## TiFe7 in Im-3m
r2SCAN+rVV10 results
remark: doubtful
N(E) within ~0.4 eV of E$_F$: 0.727 states/eV per atom
DOS spin polarization near E$_F$: -52.14 %
largest on-site spin moment: 2.654 Bohr magnetons

## Co$_5$Ga$_6$ in C2/m, monoclinic, neutral Ga-site vacancy (V$_{\mathrm{Ga}}$) (12-fold site), 33-atom cell
DFT (PBEsol) results
N(E) within ~0.4 eV of E$_F$: 0.572 states/eV per atom